crystal & system & method & remark & standard ΔG at 25 °C [kJ/mol] \\
\hline
aqueous conversion of [WO2(C2H4NO2)(C2H5NO2)(OH)] (distorted octahedral, singlet, ligand bound by 1 amine N and 2 carboxyl O, protonated at amine N) to [WO2(C2H4NO2)2] (octahedral, singlet, ligand bound by 2 amine N and 2 carboxyl O) & balanced by liquid water; ligand, in any protonation state: glycinate & r2SCAN-D4/SMD//B3LYP-D4 with no outer waters & not checked against measurements & 15.7 \\